Computed values

We ran HSE on nitrogen on the oxygen site near the interface of a-Al₂O₃ on a-InGaZnO₄ (layer: amorphous Al₂O₃, distance from interface 2: 1.4 Å, bonded atoms: 3 Al) (remark: one site in one model; a metastable level; includes a wider rearrangement of the stack; not converged with the cell's size; this method missed its lab check) and found that its +3/+2 CTL referenced to the VBM of amorphous InGaZnO₄ is 1.91 eV, its energy from the +3/+2 transition level up to the amorphous InGaZnO₄ CBM is 0.71 eV, its +3/+2 CTL referenced to the VBM of amorphous Al₂O₃ is 1.73 eV and its energy from the +3/+2 transition level up to the amorphous Al₂O₃ CBM is 3.71 eV.

We ran HISS on V_O + 2 F near the a-HfO₂/a-InGaZnO₄ interface (z = 2.0 Å into amorphous InGaZnO₄, with z = 0 at interface 2) (remark: one site in one model; a metastable level in HSE06; the defect moves or rebonds away from this site; involves a charge at which the stack's own anions bond to each other; the same calculation in HSE06 missed its lab check) and found that its +2/+1 CTL referenced to the VBM of amorphous InGaZnO₄ is 2.43 eV.

When O vacancy with added N near the amorphous SiO₂/amorphous InGaZnO₄ interface (model 2) (z = 2.3 Å into amorphous InGaZnO₄, with z = 0 at interface 1) is calculated with HSE (remark: one site in one model; the glass itself may hold the carrier; the defect moves or rebonds away from this site; includes a wider rearrangement of the stack; an unsure charge correction; this method missed its lab check), the +5/+1 CTL referenced to the VBM of amorphous InGaZnO₄ is 1.83 eV.